formula & symmetry & case & method & crystal volume V at T = 900 K from ab initio MD [Å³/atom] \\
\hline
KCuHfS3 & #63 & temperature: 900, phases: crystal & r2SCAN+rVV10 & 22.05 \\